First-principles data

Task: estimate the r²SCAN+U result for InSnMoO6 (P42nm) (temp. 300 K).
Answer: cubic forces at classical thermal displacements percent of harmonic 14, four phonon percent of heat carrying phonons scattering 4 and tunnelling percent of conductivity 3

Task: estimate the r²SCAN result for potassium plumbate (K2PbO3) (Cmc21) (remark: signs depend on the cell's orientation).
Answer: ions' part of the Pockels coefficient (r42) 0.99 pm/V, ions' part of the Pockels coefficient (r23) -0.25 pm/V, ions' part of the Pockels coefficient (r51) -0.67 pm/V, ions' part of the Pockels coefficient (r13) 0.38 pm/V and ions' part of the Pockels coefficient (r33) 0.98 pm/V

Q: What does r²SCAN and r²SCAN+rVV10 give for CdZnTe2 (I-42d) (remark: signs depend on the cell's orientation)?
A: The ions' part of the Pockels coefficient (r63) is -0.53 pm/V and the ions' part of the Pockels coefficient (r41) is -0.39 pm/V.

Task: estimate the r²SCAN+U result for MnHfSb2O8 (Cmmm).
Answer: vibrational free energy (50 K) 69 meV/atom, vibrational free energy (100 K) 68 meV/atom, vibrational free energy (200 K) 60 meV/atom, vibrational free energy (298 K) 44 meV/atom, vibrational free energy (600 K) -38 meV/atom and vibrational free energy (1000 K) -202 meV/atom

Q: What does HSE06 give for holes in Sm4N2S3 (C2/m)?
A: The Seebeck coefficient at 900 K (doping 1e+18 per cm³) is 657 μV/K, the Seebeck coefficient at 900 K (doping 1e+19 per cm³) is 459 μV/K, the Seebeck coefficient at 900 K (doping 1e+20 per cm³) is 266 μV/K and the Seebeck coefficient at 900 K (doping 1e+21 per cm³) is 104 μV/K.

Task: estimate the HSE06 with spin–orbit coupling result for conduction electrons in BaP4Te2 (Pnma).
Answer: highest power factor over relaxation time (300 K) 5.4 ×10¹⁰ W/(m K² s), highest power factor over relaxation time (600 K) 14 ×10¹⁰ W/(m K² s) and highest power factor over relaxation time (900 K) 22 ×10¹⁰ W/(m K² s)

Task: estimate the r²SCAN result for the Cu 2p XPS peak of CuGa3P2Se2 (P-4m2) (reference: copper, in space group 225).
Answer: binding energy from the valence band top 932.34 eV, binding energy shift -0.36 eV, initial state part of the shift -1.41 eV and screening part of the shift 1.05 eV

Q: What does r²SCAN give for BaHfN2 (P4/nmm) (temp. 600 K)?
A: The frequency below which heat is carried (50%) is 78 cm-1 and the frequency below which heat is carried (90%) is 451 cm-1.

Q: What does r²SCAN give for BaBiO(BO3) (Pnma)?
A: The percent change of axes for 1 percent of volume (a) is 0.50, the percent change of axes for 1 percent of volume (b) is 0.16 and the percent change of axes for 1 percent of volume (c) is 0.34.

Q: What does HSE06 give for PbSnTe2 (R3m)?
A: The electronic permittivity is 18.7, the refractive index is 4.33, the birefringence is 0.353, the reflectance below the gap is 0.390 and the electronic polarisability is 27.9 Å³ per formula unit.
As measured, Pb0.50Sn0.50Te (alloy, NaCl type, Fm-3m) has an electronic permittivity of 35.3 (4.5e+20 carriers per cm³, 77 K, p-type, Drude fit, infrared reflectivity).

Task: estimate the PBEsol on HSE06 bands with spin–orbit coupling result for holes in zinc-blende GaP (F-43m) (remark: The power factor isn't converged with the carriers' mesh of wavevectors).
Answer: density of states mass of all valleys at 300 K 0.87 m_e, effective density of states at 300 K 2.0 ×10¹⁹ per cm³, modelled Seebeck coefficient at 1e18 per cm3 at 300 K 440 μV/K, modelled highest power factor at 300 K 28 μW/(cm K²), electronic permittivity 9.50 and static permittivity 11.5

Q: What does r²SCAN give for Zr2Pt2GaSb (I-42d)?
A: The vibrational free energy (50 K) is 28 meV/atom, the vibrational free energy (100 K) is 24 meV/atom, the vibrational free energy (200 K) is 4 meV/atom, the vibrational free energy (298 K) is -27 meV/atom, the vibrational free energy (600 K) is -165 meV/atom and the vibrational free energy (1000 K) is -408 meV/atom.